Computed values

According to r²SCAN, EuIrSi3 (europium iridium silicide) [I4mm] has a number of electrons in occupied 5d states per Eu atom of 2.0, an occupied Eu 5d band center relative to the Fermi level of -3.69 eV, a number of electrons in occupied 4f states per Eu atom of 6.7, an occupied Eu 4f band center relative to the Fermi level of -0.40 eV, a number of electrons in occupied 5d states per Ir atom of 8.1 and an occupied Ir 5d band center relative to the Fermi level of -3.65 eV.